DFT results

Crystal	Method	Remark	Result
amorphous C52H48 at 1.579 g/cm³	r2SCAN+rVV10	a learned potential made the glass	Young's modulus E 55.538 GPa; mean coordination 3.391; mean bond distance 1.470 angstrom; E_form 0.067 eV/atom; pressure 4.200 GPa
amorphous germanium-tellurium (46 at.% Ge and 54 at.% Te)	r2SCAN+rVV10	a learned potential made the glass; its conductivities tend to be high	κ_min (Cahill-Pohl, 300 K) 0.31 W/(m·K); Cahill–Pohl κ_min in the high-temperature limit 0.31 W/(m·K); longitudinal sound velocity 2.61 km/s; v_T 1.41 km/s